First-principles data

Q: What does DFT-PBEsol give for gallium and yttrium co-doped AlN, hexagonal BN-like polymorph with planarity enforced, 8.33% and 8.33% of cation sites respectively (fully relaxed Al₄₀Ga₄Y₄N₄₈ supercell, one special quasi-random structure) (remark: not checked against measurements)?
A: The energy relative to the wurtzite phase is 207.5 meV per formula unit.

Q: What does r2SCAN on HSE06 geometries give for the F_{O}-Ge_{Y} complex in cubic Y₂O₃ [Ia3̄] (charge -1, spin 1/2, on the Y site with 6 O at a mean 2.28 Å, about C1 symmetry, nucleus: O with 3 Y at 2.18 to 2.20 Å, 3.18 Å from the atom with the most spin)?
A: The ¹⁷O nuclear quadrupole coupling e²Qq/h is 0.81 MHz and the atomic spin population (Voronoi partitioning) is 0.026 electrons.

Q: What does rev-vdW-DF2 give for CH₃CHCH* → CH₃CCH* + H* on the Ni/Si-terminated NiSi(010) surface (lattice parameters b < a < c) (remark: this method missed its lab check)?
A: The intrinsic activation energy of the surface step, from the adsorbed reactant is 0.68 eV.

Task: estimate the rev-vdW-DF2 result for an ordered monolayer of C6H6O (R-OH → RO* + ½ H2, R = phenyl) on W(110) (clean surface) (4.04 × 10¹⁴ molecules/cm², 2 per cell) (remark: this kind of calculation missed its lab check; a ring has leant over, and binds through its carbons).
Answer: d_SAM (top uncoated-surface atom to top adsorbate atom, excl. H) 4.1 angstrom

Q: What does rev-vdW-DF2 give for Ir(hfac)(CO)2 adsorbed on Ir(211) precovered with 4.4 Al per nm² (1.82 nm² cell, hfac: hexafluoroacetylacetonate) (remark: it may split as it lands)?
A: The length of the longest C-F bond within the adsorbed species is 1.37 angstrom.

Q: What does HSE06-D3(BJ)//r2SCAN+rVV10 give for the reaction Sn(NH2)3* + F* + NH3(g) → Sn(NH2)4* + HF(g) at a top Sn atom (originally bonded to 6 F) on SnF4(001) (1.65 nm² cell) (remark: not checked against measurements; a state may be metastable)?
A: The ΔE_uptake of the ligand is 0.19 eV.

Q: What does r2SCAN+rVV10 give for beryllium-doped Hf₀.₅Zr₀.₅O₂ in the polar Pca2_1 phase, Be on 3.12% of cation sites with compensating V_O on 1.56% of O sites (in-plane lattice fixed to the polar phase's (111) plane at -2% biaxial strain, most stable orientation of this phase, one Zr₁₆Hf₁₅BeO₆₃ special quasirandom structure)?
A: The mean Bader net atomic charge on beryllium is 1.77 e, the mean Bader net atomic charge on hafnium is 2.72 e, the mean Bader net atomic charge on zirconium is 2.68 e and the mean Bader net atomic charge on oxygen is -1.36 e.

Task: estimate the binary-encounter-Bethe (BEB) theory on G0W0 levels//ωB97X-D3(BJ) result for gaseous SiH3(OiPr) (name: isopropoxysilane) (remark: not checked against measurements).
Answer: Maxwell-averaged electron ionisation rate coefficient ⟨σv⟩ at Te = 2 eV 2e-16 m³/s, Maxwell-averaged electron ionisation rate coefficient ⟨σv⟩ at Te = 3 eV 2.1e-15 m³/s, Maxwell-averaged electron ionisation rate coefficient ⟨σv⟩ at Te = 5 eV 1.6e-14 m³/s and Maxwell-averaged electron ionisation rate coefficient ⟨σv⟩ at Te = 10 eV 9.3e-14 m³/s

Q: What does DFT (r2SCAN) give for the La_{Zr} defect in ZrN [Fm3̄m] (remark: not checked against measurements)?
A: The solution energy of La relative to bulk La and bulk Zr is 2.03 eV.

Task: estimate the DD-PBE0 on HSE06 geometries result for interstitial H next to interstitial H in ZrSiO4 [I41/amd] (charge -1, spin 1/2, about C1 symmetry, nucleus: Zr with 8 O at 2.19 to 2.33 Å and 1 H at 2.31 Å, with the most spin) (remark: hardly checked against measurements for such a metal; this charge is never the stable one; much of the isotropic part may be the PAW potential's error; the isotropic part is numerically unsure by about 3 MHz; the orbital term is left out, and may be large; the isotropic part lacks core polarization).
Answer: isotropic ⁹¹Zr HFCC 137 MHz

Task: estimate the DFT (r2SCAN) result for diamond-structure Ge (Fd-3m) in which O replaces 0.781% of the atoms (N_O = 3.4×10²⁰ cm⁻³) (periodic array of neutral dopants, at the undoped r2SCAN lattice, site symmetry mm2) (remark: another form is close in energy, and other methods may prefer it).
Answer: ⟨Δa/a⟩ expected on full cell relaxation -0.137 % and Δa/a per unit doping concentration -4.00 Å^3

Q: What does HSE06 ΔSCF give for a C atom (bonded to 3 Si at 1.85 to 1.86 Å and 1 Sb at 2.16 Å; bonded to the added Sb; 1.4 Å into the 4H-SiC from the interface at the Si face (0001) of 4H-SiC) at a Si dangling bond (backed by three C) with Sb in place of the Si (charge 0; 0.3 Å into the 4H-SiC from the interface at the Si face (0001) of 4H-SiC) in a stack of 4H-SiC with SiO₂ films on its polar faces (remark: atoms' shifts narrowly missed their lab check; one small model of the interface)?
A: The C 1s BE shift vs. the same atom without the defect is -0.12 eV.

Q: What does rev-vdW-DF2 give for PF₂ on the Al-terminated (101̄1) surface of Ni₂Al₃ (remark: some starts fell apart, so it may be short-lived)?
A: The net Bader charge of the adsorbate is -0.95 e, the work function change upon adsorption at one adsorbate per 1.21 nm² is 0.40 eV and the highest harmonic vibrational frequency of the adsorbate is 743 1/cm.

Q: What does hybrid DFT (HSE06) give for the Si_{Hf}-Vac_{O} complex in HfO₂ [Pca2₁] (charge +1, spin 1/2, on the O site with 4 Hf at a mean 2.18 Å, about C1 symmetry, nucleus: O with 4 Hf at 2.12 to 2.32 Å, 4.11 Å from the atom with the most spin) (remark: the electron may be partly the host's own)?
A: The smallest-magnitude principal value of the ¹⁷O hyperfine tensor is -3.92 MHz, the ¹⁷O A-tensor eigenvalue of intermediate magnitude is -4.11 MHz, the ¹⁷O HFC principal value Aii (greatest in magnitude) is -12.5 MHz and the core contribution to the ¹⁷O Fermi contact term is 1.50 MHz.

Task: estimate the DFT (r2SCAN) result for wurtzite Zn0.67Mg0.33O with S on 8.33% of the anion sites (stress-free, one quasi-random Zn32Mg16O44S4 cell) (remark: not checked against measurements).
Answer: cell length a 3.291 angstrom and unit-cell edge c 5.260 angstrom

Q: What does DFT (r2SCAN) give for a Zn atom (bonded to 4 O; 3.73 Å from the defect) at interstitial H (charge +1; as a hydroxyl; nearest metals Zn at 2.3 Å, Zn at 2.5 Å, Zn at 2.5 Å, In at 2.6 Å and Zn at 2.7 Å) in amorphous In-Zn mixed oxide with a molar In-to-Zn ratio of 1:2 (remark: such values missed their lab check; a learned potential made the glass)?
A: The ⁶⁷Zn quadrupole coupling constant (C_Q) is 14.7 MHz and the asymmetry parameter of the nuclear quadrupole interaction is 0.64.